When O interstitial near the amorphous Al2O3/amorphous SiO2 interface (0.3 Å into the amorphous SiO2 from interface 2, bonded to 1 Al + 1 O + 1 Si at charge 0, bonded to 3 Al at charge -2) is calculated with HSE (remark: one site in one model; shallow levels aren't counted; its depth differs with its charge), the equilibrium charge state for E_F = E_VBM of a-Al2O3 is 0.00 e and the stable charge state at the CBM of amorphous Al2O3 is -2 e.